First-principles data

r2SCAN+rVV10 gives a self-trapped hole in CsTmS$_{2}$ (space group R$\bar{3}$m, #166) a level above valence band of 0.40 eV and a distortion energy of 0.40 eV. DFT (r2SCAN) gives a neutral missing Ni atom in SrNiGe (space group Pnma, #62) (in the nickel-rich limit) a formation energy of 1.09 eV.